First-principles data

Q: What does r2SCAN give for the neutral La self-interstitial in La8P3NTe4 [R-3m] (32-atom supercell, referenced to the pure elements)?
A: The defect formation enthalpy ΔHf is 3.1 eV.

Task: estimate the vdW-DF2 result for the (110) facet of Zr3GeO [Cmcm] (13.4 Å thick) (remark: doubtful: it includes the strain energy of another functional's geometry).
Answer: surface energy 1.4 J m⁻²

Q: What does MS-B86bl give for the (010) facet of chromium diarsenide [Cmc21] (5.7 Å thick)?
A: The highest spin magnetic moment among all atomic sites is 3.186 Bohr magnetons.

Q: What does PBEsol give for a neutral O vacancy (next to 3 Mg and 1 Ti) in inverse spinel Mg2TiO4 [Imma] (28-atom cell) (remark: doubtful: the moment doesn't fit the electron count, so bands are partly filled on this k-mesh)?
A: The total spin moment per cell is 1.334 Bohr magnetons and the highest spin magnetic moment among all atomic sites is 0.149 Bohr magnetons.

Task: estimate the LDA result for Zn-site In in intermetallic Hf3Pd2CuZn3 [P-62m] (dopant: In, 16.7%).
Answer: DOS within ~0.4 eV of EF 0.582 states/eV per atom

Q: What does r2SCAN give for W-site Cr in intermetallic W4Mo5 [I4/mmm] (substitution level 1/12)?
A: The DOS within ~0.4 eV of EF is 0.561 states/eV per atom.

Q: What does r2SCAN+D3(BJ)-ATM give for the (100) facet of zirconium vanadium antimonide ZrVSb [I4/mmm] (8.0 Å thick)?
A: The DOS within ~0.2 eV of EF is 0.659 states/eV per atom.

Q: What does HISS give for K2Na2HgAs2 [R-3m]?
A: The calculated lowest direct band-gap energy E_dir is 1.496 eV.

Task: estimate the r2SCAN result for a neutral Zn vacancy (site 2 of 2) in CdZnO2 [R3m] (32-atom cell).
Answer: avg. 1NN radial relaxation around the defect (+ outward, − inward) 0.213 Å and largest displacement of a host atom 0.228 Å

Q: What does PBEsol give for In-site Pb (site 4 of 5) in GaIn5Te4Se2 [P3m1] (substitution level 1/15)?
A: The substitution energy E_sub is 0.1 eV.

Task: estimate the LDA result for CsClF [I4/mmm] (remark: doubtful: it includes the strain energy of another functional's geometry).
Answer: formation energy from the elements -2.0 eV/atom

Task: estimate the OFR2 result for HfTaNb4B8 [C2/m].
Answer: volume 10 A^3/atom

Q: What does SevenNet-0 (machine-learned potential) give for the (100) facet of strontium titanium nickel arsenide SrTiNiAs2 [I-4m2] (5.9 Å thick)?
A: The surface energy is 0.8 J m⁻².

Q: What does PBEsol give for the (11-20) facet of barium calcium sulfide BaCaS2 [P63/mmc] (8.3 Å thick)?
A: The surface energy is 0.7 J m⁻².

Q: What does HSEsol give for the (11-20) facet of calcium mercury iodide CaHgI2 [R-3m] (11.0 Å thick)?
A: The calculated band gap is 3.9 eV.

Q: What does r2SCAN give for a neutral missing C atom (next to 2 C) in GeSi8C3 [Pmm2] (48-atom supercell)?
A: The avg. 1NN radial relaxation around the defect (+ outward, − inward) is 0.530 Å and the largest displacement of a host atom is 0.532 Å.

Q: What does HSE06 give for the (100) facet of gallium aluminum nitride Ga2Al5N7 [C2/m] (9.1 Å thick) (remark: doubtful: the cells may differ in a second way, such as a distortion that only some of them made, so their differences needn't come from the stated change)?
A: The ionization energy is 5.5 eV.

Q: What does r2SCAN give for neutral antisite Si on the Cu sublattice in lanthanum copper zinc silicide La2CuZnSi2 [P-6m2] (24-atom supercell, referenced to the pure elements)?
A: The defect formation enthalpy ΔHf is -1.0 eV.

Task: estimate the r2SCAN+rVV10 result for Se-site Sb (site 2 of 2) in Se2S [P21] (substitution level 1/24) (remark: doubtful: it includes the strain energy of another functional's geometry).
Answer: substitution energy E_sub 0.4 eV

Q: What does HSE06 give for N substituting for O (next to 1 Al and 1 Si) in Ca3Al3Si2SbO14 [P321] (1 in 42)?
A: The lattice parameter along the a axis is 8.042 Å, the c is 4.924 Å, the average nearest-neighbor distance at the 2-coordinate dopant site is 1.794 Å and the volume change per atom is 0.539 %.

Q: What does HISS give for the strontium uranium nickel oxide Sr2UNiO6 [Fm-3m] (remark: doubtful)?
A: The reciprocal of the direction-averaged inverse hole effective mass is 1.115 m_0, the shear modulus (VRH average) is 57.84 GPa, the VRH-averaged elastic modulus E is 152.7 GPa, the C11 is 220.0 GPa, the C12 is 101.5 GPa and the C44 is 56.93 GPa.

Task: estimate the HSE06 result for neutral interstitial H in Hf6CN2 [P-31m] (27-atom supercell).
Answer: DOS within ~0.4 eV of EF 0.489 states/eV per atom

Task: estimate the vdW-DF-cx result for In3AsSb2 [C2/m].
Answer: DOS within ~0.4 eV of EF 0.395 states/eV per atom

Q: What does r2SCAN+D4 give for neutral antisite Al on the Ga sublattice (site 2 of 3) in indium gallium aluminum nitride In2Ga3Al3N8 [Cm] (32-atom supercell, referenced to the pure elements)?
A: The defect formation enthalpy ΔHf is -1.9 eV.